CuAu-ordered GaSb$_{0.5}$As$_{0.5}$
functional: DFT-r2SCAN
remark: doubtful: it includes the strain energy of another functional's geometry
formation energy referenced to the F-43m phases of GaAs and GaSb: 33.95 meV per atom